Calculated properties

crystal & system & method & remark & result \\
\hline
a-InGaO (In:Ga = 2:1) & O atom (bonded to 3 In and 1 Ga; 3.51 Å from the defect) at interstitial H (charge -1; as H on metal; nearest metals Ga at 1.6 Å, In at 2.3 Å, In at 2.9 Å, In at 3.5 Å and In at 3.6 Å) & HSE06 on r2SCAN geometries & such values missed their lab check; a learned potential made the glass; usually not the lowest form at this charge; includes a lasting rearrangement of the glass; the sign means little, as η is near 1 & quadrupole coupling C_Q of ¹⁷O -2.73 MHz \\
amorphous In-Ga-Zn oxide (In:Ga:Zn = 2:3:1) & O atom (bonded to 3 Ga; 3.74 Å from the defect) at an O vacancy with one H 2.0 Å away (charge -1; as H on metal; the missing O was bonded to 1 In and 2 Ga; the metals nearest to the vacant site are In at 1.5 Å, Ga at 2.0 Å, Ga at 2.6 Å, Zn at 3.3 Å and Ga at 3.4 Å) & r2SCAN & such values missed their lab check; a learned potential made the glass; it may ionize in a larger cell; metals trap two of the electrons, and in HSE06 such forms are almost never as stable as charge +1 & quadrupole coupling C_Q of ¹⁷O 4.82 MHz; field-gradient asymmetry η 0.37 \\